(2×1)-reconstructed Ge(100) surface with one Ge–SH and one Ge–H per dimer, all Ge–SH on the same side of the row, surface S atom (bonded to Ge, and to Mo of the adsorbate; 0.1 Å above the adsorbate-free surface's top heavy atom) beside the adsorbed product of the step S-H* + MoO2Cl2 → S-MoO2Cl* + HCl, adsorbate coverage of 0.78 per nm²; r2SCAN ΔSCF on r2SCAN+rVV10 geometries (remark: its lab check passed, but had no case like this; the product may have lower forms; less sure, as electrons probably drifted into a level that the hole pulls down); S 2p3/2 BE (vs. E_vac of the adsorbate-free surface, one-point calibration to experiment): 167.03 eV
bare diamond(100), with symmetric dimers (2×1), S atom (in C2H5S; bonded to C, and to C of the surface) of reacted EtSH (split into C2H5S (on C) and H (on C)), adsorbate coverage of 0.99 per nm²; HSE06 ΔSCF on r2SCAN+rVV10 geometries (remark: its lab check passed, but had no case like this; other products may be lower); S 2p3/2 BE (vs. E_vac of the adsorbate-free surface, one-point calibration to experiment): 168.10 eV
La2O3(0001) (hexagonal phase, clean surface), S atom (in C2H5S; bonded to C, and to 3 La of the surface) of reacted EtSH (split into C2H5S (on La) and H (on O)), adsorbate coverage of 0.83 per nm²; HSE06 ΔSCF on r2SCAN+rVV10 geometries (remark: its lab check passed, but had no case like this; other products may be lower; a little less sure, as it converged slowly); S 2p3/2 BE (vs. E_vac of the adsorbate-free surface, one-point calibration to experiment): 165.80 eV